{"compound": "Cd3CoSe2S2", "space_group": "Amm2, No. 38", "method": "r2SCAN meta-GGA", "net magnetic moment [μB per atom]": 0.38}
{"compound": "TiSiC2", "space_group": "Cm, No. 8", "system": "substitutional antimony on the silicon site (Sb(Si)) (site 4 of 5), 10% Sb doping", "method": "HSE03", "calculated widest gap near the Fermi level [eV]": 1.084, "calculated gap between filled and empty levels [eV]": 0.154, "net spin moment of the cell [μB]": 1, "largest spin moment on one atom [μB]": 0.125}
{"compound": "B2 iron monoaluminide", "method": "SevenNet-l3i5 (machine-learned potential)", "formation energy [eV per atom]": -0.37, "lab value": "formation enthalpy -51.04 kJ/mol, or -0.26452 eV/atom (298 K)"}
{"compound": "CuAl2-type Ta2Ni", "space_group": "I4/mcm", "system": "Co substituting for Ni, 6.25% Co", "method": "GGA-PBEsol", "lattice constant a [Å]": 6.156, "lattice constant c [Å]": 4.815, "mean distance from the doped site to its 10 nearest neighbours [Å]": 2.561, "change in volume per atom [%]": -0.061}
{"compound": "Sc6In2CN", "space_group": "Fm-3m, No. 225", "method": "DFT-LDA", "formation energy [eV per atom]": -1.10}
{"compound": "Ta2CSe", "space_group": "P-6m2, No. 187", "method": "SevenNet-0 (machine-learned potential)", "shear modulus (Hill average) [GPa]": 78.32, "Young's modulus (Hill average) [GPa]": 212.6, "elastic constant C11 [GPa]": 352.2, "elastic constant C12 [GPa]": 201.4, "elastic constant C13 [GPa]": 159.1, "elastic constant C33 [GPa]": 502.9}
{"compound": "β-gallia", "system": "neutral gallium vacancy (V(Ga)) (6-fold site), 30-atom supercell", "method": "r2SCAN meta-GGA", "net spin moment of the cell [μB]": 3, "largest spin moment on one atom [μB]": 0.685}
{"compound": "Hf2ZrC3", "space_group": "P-3m1, No. 164", "system": "neutral carbon self-interstitial (C(i)), relative to the pure elements, supercell of 24 atoms", "method": "optB88-vdW", "remark": "doubtful: it includes the strain energy of another functional's geometry", "formation energy [eV]": 4.16}
{"compound": "zirconium cobalt hydride (ZrCoH3)", "space_group": "Cmcm, No. 63", "system": "(010) surface plane, film thickness 10.3 Å", "method": "GGA-PBEsol", "work function [eV]": 4.82}
{"compound": "Ba2Sr2Hf3ZrO12", "space_group": "P-1, No. 2", "method": "GGA-PBE", "energy of mixing from BaSrHf2O6 and BaSrZr2O6 in the Cmcm structure [meV/atom]": 0.245}
{"compound": "HfCoNiSi2", "space_group": "C2/m, No. 12", "method": "MACE-MPA-0 (machine-learned potential)", "remark": "without LO-TO splitting", "highest zone-center phonon frequency [cm⁻¹]": 478}
{"compound": "(001) fcc copper surface", "system": "film thickness 3.6 Å", "method": "GGA-PBE", "work function [eV]": 4.84, "lab value": "work function 4.59 eV (fcc, single crystal, (001) face)"}
{"compound": "(100) Si3C2Ge surface", "space_group": "I-4m2, No. 119", "system": "film thickness 4.9 Å", "method": "GGA-PBE", "density of states within about 0.2 eV of the Fermi level [states/eV per atom]": 0.342}
{"compound": "germanium(IV) nitride (Ge3N4)", "space_group": "I-43d, No. 220", "system": "neutral germanium vacancy (V(Ge)), 28-atom supercell", "method": "PBE0@PBE", "calculated gap between filled and empty levels [eV]": 1.887, "net spin moment of the cell [μB]": 4, "largest spin moment on one atom [μB]": 0.259}
{"compound": "GeBiSbTe4", "space_group": "R3m", "method": "DFT-LDA", "calculated smallest direct gap [eV]": 0.333, "lab value": "GeBiSbTe4 (trigonal, R-3m): band gap 0.2 eV"}
{"compound": "BiScSTe2", "space_group": "R3m", "system": "sheet, 1 layer", "method": "r2SCAN+rVV10", "mean electron effective mass [electron masses]": 0.17}